DFT results

PET-MAD-S 1.6 (machine-learned potential) predicts that a neutral vacancy on the Mg sublattice in MgRhPdGa (F-43m, cubic) (vs. pure elements, 32 atoms/cell) has an E_f of 1.71 eV.
DFT (LDA) predicts that the Sc2Ti2Sn2O (100) surface (I4/mmm, tetragonal) (slab thickness = 4.1 Å) has a near-Fermi-level density of states (DOS, window half-width ≈ 0.2 eV) of 1.272 states/eV per atom.
optB88-vdW gives B2 PdIn a near-Fermi-level density of states (DOS, window half-width ≈ 0.4 eV) of 0.342 states/eV per atom.
rev-vdW-DF2 gives HfPtS4 (C2/m, monoclinic) a V/N of 21.0 Å^3/atom.
DFT-HSE06 gives MgHg2S3 (Imm2, orthorhombic) a theoretical bandgap of 1.50 eV.
DFT-PBEsol gives YScAgZn (F-43m) a near-Fermi-level density of states (DOS, window half-width ≈ 0.4 eV) of 0.960 states/eV per atom.
r2SCAN+D4 gives the Rb3Na2AuSb2 (10-10) surface (R-3m, rhombohedral) (slab thickness = 8.3 Å) a work function of 2.63 eV.
DFT-PBEsol gives Zr3Ta3Ir2 (R32, rhombohedral) a formation enthalpy of -0.42 eV per atom.
r2SCAN+SOC gives Au8CuSn2 (C2/m, monoclinic) (remark: doubtful: it includes the strain energy of another functional's geometry) a formation enthalpy of -0.02 eV per atom.
DFT-HSE06 predicts that Y4AsSe3 (Cmmm) has a near-Fermi-level density of states (DOS, window half-width ≈ 0.4 eV) of 0.375 states/eV per atom.
r2SCAN+SOC gives the HfTa3C2As2 (11-20) surface (P3m1, trigonal) (slab thickness = 8.3 Å) a work function of 4.17 eV.
r2SCAN+rVV10 predicts that a neutral vacancy on the S sublattice (next to 3 Zr) in ZrMoS2Te2 (P3m1, trigonal) (vs. pure elements, 24 atoms/cell) has an E_f of 3.54 eV.
DFT-r2SCAN gives La5Tl3 (C2/c, monoclinic) a near-Fermi-level density of states (DOS, window half-width ≈ 0.4 eV) of 0.975 states/eV per atom.
DFT (LDA) predicts that the (10-10) surface of SrPb2Te3 (P-3m1) (11.9 Å film) has a VBM depth below vacuum of 4.88 eV.
HISS gives the Lu2Au2Sn (101) surface (P4_2/mnm, tetragonal) (slab thickness = 10.5 Å) a theoretical bandgap of 0.00 eV.
DFT-PBEsol predicts that the NbMoN2 (11-20) surface (P6_3/mmc, hexagonal) (slab thickness = 5.8 Å) has a near-Fermi-level density of states (DOS, window half-width ≈ 0.2 eV) of 0.544 states/eV per atom.
DFT-PBEsol gives the L10 FeNi (110) surface (slab thickness = 5.2 Å) a work function of 4.77 eV.
DFT-HSE06 gives a (100) film of CaIrP (about 8 Å thick (on the ordered crystal's own axes), with Sr for the outermost Ca) a near-Fermi-level density of states (DOS, window half-width ≈ 0.2 eV) of 0.323 states/eV per atom and a largest atomic spin magnetic moment of 0.075 μ_B.
DFT-PBEsol predicts that a Cd substitutional on In (site 2 of 4) in In4NAs3 (P2_1, monoclinic) (1/16 substitution) has a theoretical energy gap between occupied and unoccupied states of 0.000 eV.
DFT-PBEsol predicts that the Ir2Ni5Ga (110) surface (Fmmm, orthorhombic) (slab thickness = 8.3 Å) has a theoretical bandgap of 0.00 eV.
r2SCAN+D3(BJ)-ATM gives a neutral Cl vacancy (2-fold site) in a sheet of AgAuCl4 (36-atom cell) a theoretical largest energy gap near the Fermi level of 0.863 eV and a theoretical energy gap between occupied and unoccupied states of 0.863 eV.
PET-OMAD-S (machine-learned potential) predicts that Mg3Y3Au2Cu (P-62m, hexagonal) has a GH of 24.39 GPa, an isotropic Young's modulus in the Voigt–Reuss–Hill (VRH) scheme of 65.31 GPa, a C11 of 95.38 GPa, a C12 of 47.65 GPa, a C13 of 60.27 GPa and a C33 of 80.74 GPa.
DFT-r2SCAN predicts that a Hg substitutional on In (site 2 of 3) in ordered InP0.5As0.5 (I2_12_12_1, orthorhombic) (1/16 substitution) has a unit-cell edge length a of 5.986 angstrom, a b-axis length of 5.987 angstrom, a length of lattice vector c of 24.14 angstrom, an average distance from the impurity site to the 4 nearest atoms of 2.600 angstrom and a relative variation of the volume per atom of -0.168 %.
vdW-DF2 predicts that an As substitutional on Te in Cs2PdSeTe (Cm, monoclinic) (1/7 substitution) (remark: doubtful: it includes the strain energy of another functional's geometry) has a substitution energy of 1.15 eV.